DFT results

According to r2SCAN molecular dynamics, one impact of a neutral 35 eV Ar atom on initially bare Si(100), with buckled dimers (p(2×2)), after adding 10.2 Cl per nm² (incident along the normal, on a line that passes 1.55 Å from Cl 0.7 Å below the top and 1.81 Å from Cl 1.9 Å below the top, slab at 0 K, depths below the host's highest atom, negative above it) (remark: one trajectory, not a mean) has a potential energy change at 33.6 fs of 8.54 eV, a potential energy change at 36.3 fs of 8.89 eV, a potential energy change at 79.3 fs of 12.25 eV, a potential energy change at 270.3 fs of 16.85 eV, a potential energy change at 495.3 fs of 12.72 eV and a potential energy change at 648.3 fs of 10.93 eV.
At the r2SCAN molecular dynamics level, one impact of a neutral 25 eV Ne atom on rearranged form of bare β-Si3N4(0001) (incident along the normal, aimed at a point 0.1 Å from the highest Si atom, on a line that passes 0.10 Å from Si 0.6 Å below the top and 1.66 Å from N at the top, slab at 0 K, depths below the host's highest atom, negative above it) (remark: one trajectory, not a mean) shows a potential energy change at 0.8 fs of -0.02 eV, a potential energy change at 5 fs of 0.10 eV, a potential energy change at 9.3 fs of 1.06 eV, a potential energy change at 13.5 fs of 6.56 eV, a potential energy change at 17.2 fs of 16.62 eV and a potential energy change at 25.2 fs of 9.26 eV.
According to r2SCAN molecular dynamics, the recoil ejection of HCl from the surface of monoclinic HfO$_2$($\bar{1}$11), bare before 10.7 nm⁻² of HCl was added (0.4301 eV recoil of HCl as a whole along the outward surface normal, no covalent bonds to the surface, Cl 2.95 Å below the highest atom, 1.31 nm² cell, 0 K, single trajectory) (remark: may be off, as the trajectory didn't conserve energy well) has a potential energy change at 292.3 fs of 0.24 eV, a potential energy change at 347.8 fs of 0.26 eV and a potential energy change at 406.3 fs of 0.27 eV.
According to r2SCAN molecular dynamics, the recoil ejection of ZrBr3 from the surface of monoclinic ZrO$_2$($\bar{1}$11), initially bare, with O replaced by 2 Br at 6.8 per nm² (2.348 eV center-of-mass recoil of ZrBr$_3$ along the outward normal, with its Zr atom 2.12 Å below the highest atom and 3 Zr-Br bonds to the substrate, cell area 1.33 nm², T = 0 K, one trajectory) (remark: may be off, as the trajectory didn't conserve energy well) has a potential energy change at 44.04 fs of 0.27 eV, a potential energy change at 95.04 fs of 0.57 eV, a potential energy change at 149.04 fs of 0.71 eV, a potential energy change at 218.04 fs of 1.02 eV, a potential energy change at 305.03 fs of 1.32 eV and a potential energy change at 416.03 fs of 1.15 eV.
According to r2SCAN molecular dynamics, the recoil ejection of GeCl from the surface of chlorine-terminated Si$_{0.5}$Ge$_{0.5}$ (100) in the 2×1 reconstruction with singly capped dimer atoms (7.903 eV center-of-mass recoil of GeCl along the outward normal, with its Ge atom 2.09 Å below the highest atom and 3 Ge-Si bonds to the substrate, cell area 1.22 nm², T = 0 K, one trajectory) has a potential energy change at 163.48 fs of 5.96 eV and a potential energy change at 211.18 fs of 6.27 eV.
At the r2SCAN molecular dynamics level, the recoil ejection of ZnBr from the surface of a-InGaZnO$_4$ with OH (reconstructed), OH → Br at 6.9 nm⁻² (kick along the outward normal to the group ZnBr as a whole with ligands that it shared with its neighbours, which has 2 Zn-O, 1 Zn-Br, 1 Br-In and 1 Br-Zn bonds to the surface and whose Zn lies 1.66 Å below the highest atom, 1.16 nm² cell at 0 K, one trajectory after a recoil of 4.775 eV) (remark: may be off, as the trajectory didn't conserve energy well; a learned potential made the glass) shows a potential energy change at 584.03 fs of 3.18 eV and a potential energy change at 638.02 fs of 3.00 eV.
According to r2SCAN molecular dynamics, one impact of a neutral 25 eV Kr atom on ML WSe$_2$ (θ$_{in}$ = 0°, aimed 0.1 Å from the uppermost W atom along a line 1.84 Å and 1.87 Å from top Se atoms, surface at 0 K, depth below the host's top atom, negative if above) (remark: one trajectory, not a mean) has a potential energy change at 78.8 fs of 15.59 eV, a potential energy change at 114.7 fs of 17.02 eV, a potential energy change at 141.5 fs of 16.76 eV, a potential energy change at 164.7 fs of 12.32 eV, a potential energy change at 186.3 fs of 7.46 eV and a potential energy change at 228.3 fs of 10.81 eV.
According to r2SCAN molecular dynamics, one impact of a neutral 5 eV F atom on bare TiN(100) (incident along the normal, on a line that passes 1.08 Å from N at the top and 1.12 Å from Ti 0.2 Å below the top, slab at 0 K, depths below the host's highest atom, negative above it) (remark: the total energy wasn't well conserved; one trajectory, not a mean) has a potential energy change at 50.8 fs of -0.64 eV, a potential energy change at 62 fs of -0.69 eV, a potential energy change at 86.3 fs of -1.03 eV, a potential energy change at 122.5 fs of -0.07 eV, a potential energy change at 228.9 fs of -0.79 eV and a potential energy change at 304.7 fs of -1.77 eV.
According to r2SCAN molecular dynamics, the recoil ejection of O from the surface of clean Al(111) + 14.5 O/nm² (T = 0 K, cell area A = 0.83 nm², E$_{recoil}$ = 11.43 eV, outward and ⊥ surface, outermost O bound to 3 substrate Al atoms, single trajectory) has a potential energy change at 4.69 fs of 1.56 eV, a potential energy change at 10.04 fs of 4.52 eV, a potential energy change at 15.58 fs of 6.51 eV, a potential energy change at 24.03 fs of 7.67 eV, a potential energy change at 34.04 fs of 8.49 eV and a potential energy change at 43.59 fs of 9.08 eV.
According to r2SCAN molecular dynamics, the recoil ejection of F from the surface of clean Ru(0001) + 1.3 F/nm² (T = 0 K, cell area A = 0.76 nm², E$_{recoil}$ = 4.323 eV, outward and ⊥ surface, outermost F bound to 3 substrate Ru atoms, single trajectory) (remark: the fragment may still share charge with the slab where its flight was stopped) has a potential energy change at 8.32 fs of 0.77 eV, a potential energy change at 18.07 fs of 1.91 eV, a potential energy change at 27.94 fs of 2.67 eV, a potential energy change at 42.37 fs of 3.17 eV and a potential energy change at 58.95 fs of 3.39 eV.
According to r2SCAN molecular dynamics, one impact of a neutral 5 eV H atom on amorphous SiO2 with 4.1 Si-CH3 per nm² (incident along the normal, aimed at a point 0.1 Å from the highest Si atom, on a line that passes 1.28 Å from H 1.7 Å above the top and 1.40 Å from C 0.8 Å above the top, slab at 0 K, depths below the host's highest atom, negative above it) (remark: one trajectory, not a mean; a learned potential made the glass) has a potential energy change at 13.6 fs of 3.99 eV, a potential energy change at 14.1 fs of 3.64 eV, a potential energy change at 16.9 fs of 0.84 eV, a potential energy change at 19.2 fs of 0.30 eV, a potential energy change at 21.4 fs of 0.24 eV and a potential energy change at 62.2 fs of 0.24 eV.
According to r2SCAN molecular dynamics, one impact of a neutral 25 eV Kr atom on GaN(0001) with 0.75 ML Cl (three per four top-layer Ga atoms) (normally incident, aimed 1.42 Å from Cl at height 1.8 Å and 0.16 Å from Ga at depth 0.1 Å, substrate temperature 0 K, depths relative to the highest substrate atom, negative above it) (remark: one trajectory, not a mean) has a potential energy change at 1.3 fs of -0.03 eV, a potential energy change at 9.8 fs of 0.06 eV, a potential energy change at 18.4 fs of 0.84 eV, a potential energy change at 27.1 fs of 3.55 eV, a potential energy change at 38.2 fs of 6.14 eV and a potential energy change at 51.4 fs of 7.97 eV.